Sr4Ir4CdInSi2 (I4mm) | DFT (PBEsol) | polycrystalline P-wave velocity: 3.471 km/s | polycrystalline transverse sound velocity: 2.069 km/s | Θ<sub>D</sub> (elastic): 237.5 K
Sr<sub>8</sub>BaLaZn<sub>2</sub> (I4/mmm, No. 139) | DFT (PBEsol) | polycrystalline P-wave velocity: 2.763 km/s | polycrystalline transverse sound velocity: 1.589 km/s | Θ<sub>D</sub> (elastic): 151.4 K
ordered Mg<sub>0.5</sub>Hg<sub>0.5</sub>S (P3m1, No. 156) | DFT (PBEsol) | polycrystalline P-wave velocity: 4.003 km/s | polycrystalline transverse sound velocity: 1.795 km/s | Θ<sub>D</sub> (elastic): 209.0 K
SiC3N4 (Pm) | DFT (PBEsol) | polycrystalline P-wave velocity: 12.49 km/s | polycrystalline transverse sound velocity: 7.664 km/s | Θ<sub>D</sub> (elastic): 1291 K
ZrIrCoAl (F-43m, No. 216) | PET-OMat-S (machine-learned potential) | polycrystalline P-wave velocity: 5.103 km/s | polycrystalline transverse sound velocity: 2.453 km/s | Θ<sub>D</sub> (elastic): 331.2 K
ordered Ga<sub>0.2</sub>Al<sub>0.8</sub>As (I-4, No. 82) | DFT (PBEsol) | polycrystalline P-wave velocity: 5.580 km/s | polycrystalline transverse sound velocity: 3.160 km/s | Θ<sub>D</sub> (elastic): 368.9 K
MoW<sub>2</sub>Ru<sub>3</sub>Ni<sub>6</sub> (C2/m, No. 12) | DFT (PBEsol) | polycrystalline P-wave velocity: 6.111 km/s | polycrystalline transverse sound velocity: 3.283 km/s | Θ<sub>D</sub> (elastic): 472.3 K
LiTaOsPb (F-43m) | PET-OMat-S+D3(BJ) (machine-learned potential) | polycrystalline P-wave velocity: 4.278 km/s | polycrystalline transverse sound velocity: 2.202 km/s | Θ<sub>D</sub> (elastic): 289.8 K
Zr<sub>2</sub>CrAu (Fm-3m, No. 225) | PET-OMat-S (machine-learned potential) | polycrystalline P-wave velocity: 3.637 km/s | polycrystalline transverse sound velocity: 1.675 km/s | Θ<sub>D</sub> (elastic): 212.0 K
MgNbOsGa (F-43m, No. 216) | PET-MAD-S 1.6+D3(BJ) (machine-learned potential) | polycrystalline P-wave velocity: 5.473 km/s | polycrystalline transverse sound velocity: 2.864 km/s | Θ<sub>D</sub> (elastic): 384.8 K
HfCo<sub>3</sub>B (Pm-3m, No. 221) | DFT (PBEsol) | polycrystalline P-wave velocity: 5.966 km/s | polycrystalline transverse sound velocity: 3.232 km/s | Θ<sub>D</sub> (elastic): 481.7 K
Nb<sub>6</sub>MoSn (Pm-3, No. 200) | PET-MAD-S 1.6 (machine-learned potential) | polycrystalline P-wave velocity: 4.830 km/s | polycrystalline transverse sound velocity: 2.316 km/s | Θ<sub>D</sub> (elastic): 293.7 K
Ti3ZnAlIn (I4/mmm) | DFT (PBEsol) | polycrystalline P-wave velocity: 5.749 km/s | polycrystalline transverse sound velocity: 3.161 km/s | Θ<sub>D</sub> (elastic): 413.5 K
YScPt<sub>4</sub>Zn<sub>6</sub> (Immm, No. 71) | DFT (PBEsol) | polycrystalline P-wave velocity: 4.487 km/s | polycrystalline transverse sound velocity: 2.310 km/s | Θ<sub>D</sub> (elastic): 303.8 K
TiCuCoAl (F-43m, No. 216) | PET-OMat-S (machine-learned potential) | polycrystalline P-wave velocity: 5.969 km/s | polycrystalline transverse sound velocity: 2.883 km/s | Θ<sub>D</sub> (elastic): 410.7 K
LaYGaZn (F-43m, No. 216) | PET-OMAD-S (machine-learned potential) | polycrystalline P-wave velocity: 3.830 km/s | polycrystalline transverse sound velocity: 1.997 km/s | Θ<sub>D</sub> (elastic): 232.1 K